Computed values

WC run on hcp aluminum, Au substitutional (AuAl), 1/36 substitution (remark: doubtful: it includes the strain energy of another functional's geometry) finished: ΔE_sub = -0.56 eV